We ran DFT-r2SCAN on BaCu<sub>3</sub>O<sub>4</sub> (space group Cmmm, #65) and found that its nearest neighbours (Cu–O) is 1.91 Å and its nearest neighbours (Ba–O) is 2.81 Å.